Calculated properties

Within DFT (PBEsol), the (110) surface of Fe3Sn [Fm-3m] (6.3 Å film) is found to have a surface energy per unit area of 1.79 J/m2.

Within DFT (PBEsol), the (112̄0) surface of EuGe2-type SrGe₂ (8.2 Å film) is found to have a surface energy per unit area of 0.71 J/m2.

In the lab, InP (F-43m) shows a surface energy of 0.86 J/m² ((110) face, fracture surface energy). Within PET-MAD-S 1.6 (machine-learned potential), the (101̄0) surface of wurtzite InP [P6₃mc] (14.5 Å film) is found to have a surface energy per unit area of 0.64 J/m2.

Within PBE+D4, the (112̄0) surface of ordered AlP₀.₅As₀.₅ [P3m1] (7.8 Å film) (remark: doubtful: it includes the strain energy of another functional's geometry) is found to have a surface energy per unit area of 0.94 J/m2.

Within PET-MAD-S 1.6 (machine-learned potential), the (0 1 0) surface of Al₂Ga₂InAs₅ [Cm] (6.2 Å film) is found to have a surface energy per unit area of 0.76 J/m2.

The (1 0 1) surface of AgO [P4₂/mmc] (11.1 Å film) was studied in DFT (PBEsol), where its surface energy per unit area equals 0.55 J/m2.

Within SevenNet-0 (machine-learned potential), the (1 1 0) surface of Heusler MnCo₂Si (5.9 Å film) is found to have a surface energy per unit area of 1.79 J/m2.

Within DFT (LDA), the (1 0 0) surface of MnP-type IrSi (8.4 Å film) (remark: doubtful: it includes the strain energy of another functional's geometry) is found to have a surface energy per unit area of 3.13 J/m2.

Within DFT (r2SCAN), the (0 1 0) surface of Ba₃P₄ [Fdd2] (4.6 Å film) is found to have a surface energy per unit area of 0.52 J/m2.

Within DFT (r2SCAN), the (0 1 0) surface of lautite (CuAsS) [Pnma] (5.6 Å film) is found to have a surface energy per unit area of 0.50 J/m2.

The (1 0 0) surface of Cd₃SeS₂ [Imm2] (10.4 Å film) was studied in r2SCAN+D3(BJ) (remark: doubtful: it includes the strain energy of another functional's geometry), where its surface energy per unit area equals 0.54 J/m2.

Within DFT (r2SCAN), the (101̄1) surface of hcp Y [P6₃/mmc] (8.2 Å film) (remark: doubtful: it includes the strain energy of another functional's geometry) is found to have a surface energy per unit area of 1.08 J/m2.

Within PET-MAD-S 1.6 (machine-learned potential), the (1 1 0) surface of Al₂RhIr [P4/mmm] (8.4 Å film) is found to have a surface energy per unit area of 2.16 J/m2.

The (0 0 1) surface of karrooite (Ti₂MgO₅) [Cmcm] (5.1 Å film) was studied in PET-OMAD-S (machine-learned potential), where its surface energy per unit area equals 1.36 J/m2.

When Fe (bcc, Im-3m) is measured, the mean surface energy is 2.1 J/m². The (1 1 0) surface of bcc Fe (10.0 Å film) was studied in EAM (force field), where its surface energy per unit area equals 1.65 J/m2.

The (101̄0) surface of ordered Zr₀.₅Ti₀.₅N [R3̄m] (4.5 Å film) was studied in DFT (PBE), where its surface energy per unit area equals 2.54 J/m2.

The (1 1 0) surface of NaI [Fm3̄m] (6.8 Å film) was studied in PBE+D3(BJ) (remark: doubtful: it includes the strain energy of another functional's geometry), where its surface energy per unit area equals 0.35 J/m2.

The (112̄0) surface of Ru (4.1 Å film) was studied in DFT (PBEsol) (remark: doubtful: it includes the strain energy of another functional's geometry), where its surface energy per unit area equals 3.72 J/m2.

Within DFT (PBE), the (1 0 0) surface of cristobalite-type AlPO₄ [I4̄] (10.2 Å film) is found to have a surface energy per unit area of 1.06 J/m2.

The (0 0 1) surface of HfGe₂ [Cmcm] (7.4 Å film) was studied in DFT (PBE) (remark: doubtful: it includes the strain energy of another functional's geometry), where its surface energy per unit area equals 1.06 J/m2.

The (1 1 0) surface of NiPtFe₂ [Pmmm] (8.6 Å film) was studied in DFT (PBE), where its surface energy per unit area equals 1.87 J/m2.

The (0 0 1) surface of rock salt LuN (7.0 Å film) was studied in MACE-MPA-0 (machine-learned potential), where its surface energy per unit area equals 1.14 J/m2.

The (100) surface of ZrTaIr2Si2 [Pmn21] (5.8 Å film) was studied in DFT (PBEsol), where its surface energy per unit area equals 2.91 J/m2.

Within DFT (PBEsol), the (1 0 0) surface of ordered Nb₀.₅Ta₀.₅ [Cmmm] (8.2 Å film) is found to have a surface energy per unit area of 2.67 J/m2.

Within PET-MAD-S 1.6 (machine-learned potential), the (1 1 0) surface of rock salt TlI (15.1 Å film) is found to have a surface energy per unit area of 0.16 J/m2.

Within DFT (PBEsol), the (112̄0) surface of niccolite (NiAs) (7.2 Å film) is found to have a surface energy per unit area of 1.16 J/m2.

Within PBE+D3, the (0 1 0) surface of BaSeS [Cc] (4.8 Å film) (remark: doubtful: it includes the strain energy of another functional's geometry) is found to have a surface energy per unit area of 0.50 J/m2.

As measured, K (Im-3m) has a mean surface energy of 0.12 J/m². Within DFT (PBEsol), the (1 1 1) surface of bcc K (7.6 Å film) (remark: doubtful: it includes the strain energy of another functional's geometry) is found to have a surface energy per unit area of 0.15 J/m2.

The (112̄0) surface of rosiaite-type CaSb₂O₆ (7.9 Å film) was studied in PET-MAD-S 1.6 (machine-learned potential), where its surface energy per unit area equals 1.50 J/m2.

Within DFT (PBEsol), the (100) surface of HfO2 [P42/nmc] (14.2 Å film) is found to have a surface energy per unit area of 1.26 J/m2.

When Co (Fm-3m) is measured, the mean surface energy is 2.282 J/m² (high temperature, near melting point). Within DFT (LDA), the (0001) surface of dhcp Co [P63/mmc] (4.0 Å film) (remark: doubtful: it includes the strain energy of another functional's geometry) is found to have a surface energy per unit area of 2.65 J/m2.

The (0 1 0) surface of Al₃GaIn₂P₃As₃ [Cm] (6.1 Å film) was studied in PET-OMAD-S (machine-learned potential), where its surface energy per unit area equals 0.80 J/m2.